Computed values

HSE06 + spin-orbit coupling gives tetragonal Cu2MgGeTe4 [I-42m] a undoped conductivity over relaxation time (600 K) of 0.0049 ×10¹⁸ per Ω m s and a undoped conductivity over relaxation time (900 K) of 0.088 ×10¹⁸ per Ω m s.